First-principles data

Formula & Symmetry & Functional & Remark & E$_{mix}$ (ref. BP and AlP, both F-43m) [meV per atom] \\
\hline
tetragonal AlBP$_{2}$ & P-4m2, #115 & LDA & doubtful: the cell and its end members may not have kept one structure & 261.1 \\